Simulation summary

Ir (iridium) [No. 225], solute Co on the (111) surface, unreconstructed, with the B step (close-packed, with a triangular microfacet), on the vicinal (332) surface with terraces 12.5 Å wide, one Co per 8.1 Å of step, with Co as an adatom on the terrace, in an hcp hollow | DFT-PBEsol (remark: converged only to about 0.04 eV) | change in the work function from the clean surface's: -0.47 eV